Calculated properties

Ba3P4(010) [Fdd2] covered by Nb2C(201) [Pnma]
functional: r²SCAN+rVV10 with HSE06 band edges
remark: this method failed a lab check: a barrier's change between two metals on one substrate
Schottky barrier Φn: 0.13 eV
Schottky barrier Φp: 0.94 eV